{"formula": "thermal ALD of Mo on Mo(110) from MoO2F2, then HCOOH", "case": "doses: 10 Pa for 2 s then 100 Pa for 10 s, with 5 s purges", "xc": "a mean-field microkinetic model on r²SCAN+rVV10//rev-vdW-DF2 (worse than guessing on published processes)", "remark": "this model missed its lab check; saturation is unsure, as dense layers rebuild the surface; no growth of Mo, with solid C favoured; that may be false, as this functional puts deposition too far uphill", "net Mo deposition per ALD cycle at 200 °C [atoms/nm²]": 0.00}